[DFT-PBEsol] Mo4GaTe4S4 (I-4m2, #119), point defect Se_{S}, 1/8 substitution: DOS within ~0.4 eV of E_F = 0.589 states/eV per atom, degree of spin polarisation around E_F = -6.76 %, net spin magnetization integrated over the cell = 1.543 μB, highest spin magnetic moment among all atomic sites = 0.156 μB
[DFT-PBEsol] Hf-Fe-Cu compound Hf2FeCu (Fm-3m, #225), point defect Hf_{Fe}^0, 32-atom simulation cell: DOS within ~0.4 eV of E_F = 0.820 states/eV per atom, degree of spin polarisation around E_F = 6.09 %, net spin magnetization integrated over the cell = 2.684 μB, highest spin magnetic moment among all atomic sites = 0.489 μB
[TM] Sc-Zn-Ga compound ScZnGa5 (P4/mmm, #123), point defect Ga_{i}^0, 28-atom simulation cell: DOS within ~0.4 eV of E_F = 0.363 states/eV per atom
[DFT (r2SCAN)] ZrPd5As (P4/mmm), neutral As-on-Pd antisite (11-fold site), 28-atom cell: DOS within ~0.4 eV of E_F = 0.429 states/eV per atom
[DFT-PBEsol] La-Ru-Sn compound La3Ru2Sn7 (P2/m, #10): DOS within ~0.4 eV of E_F = 0.633 states/eV per atom
[r²SCAN+SOC] TiNb6Ga (Amm2), W substituting for Ti, 1 in 4: DOS within ~0.4 eV of E_F = 0.972 states/eV per atom
[OFR2] Ti-Nb-Al compound TiNb3Al12 (Im-3m, #229): DOS within ~0.4 eV of E_F = 0.538 states/eV per atom, energy relative to the composition-weighted average of TiAl3 and NbAl3 in their Pm-3m forms = -0.049 meV atom⁻¹
[r²SCAN+SOC] La-Ta-Sn compound LaTa6Sn6 (P6/mmm, #191), point defect La_{i}^0, 26-atom simulation cell: DOS within ~0.4 eV of E_F = 0.403 states/eV per atom